Simulation summary

formula, space group, theory, total magnetic moment per atom [Bohr magnetons per atom]
Ni2CuZn4, I4/mmm, DFT-r2SCAN, 0.04
La3N4H3, Fm-3m, DFT-r2SCAN, 0.00
Ru₄Ge₃, "I4̄3d, No. 220", DFT-r2SCAN, 0.18
Al₁₉Ir₈Li₉, "P3̄1m, No. 162", DFT-r2SCAN, 0.00